isolated neutral Pd–Cs atom pair, lowest electronic state found, positive if the Cs end is positive by scalar-relativistic r2SCAN → dipole moment (0.35 Å apart) -1.41 D, dipole moment (0.4 Å apart) -1.35 D, dipole moment (0.45 Å apart) -0.34 D, dipole moment (0.5 Å apart) 0.96 D, dipole moment (0.6 Å apart) -1.49 D, dipole moment (0.7 Å apart) 2.54 D
H_i near the a-HfO2/a-InGaZnO4 interface, 1.9 Å into the amorphous InGaZnO4 from interface 1, bonded to 1 O at charge +1, bonded to 1 O at charge -1 by r2SCAN (remark: one site in one model; one charge is only metastable; the glass itself may hold the carrier; the H stays a proton, with its electrons on the stack's own atoms; its depth differs with its charge; the same calculation in HSE06 missed its lab check) → transition level above valence band of amorphous InGaZnO4 (+1/-1) 2.48 eV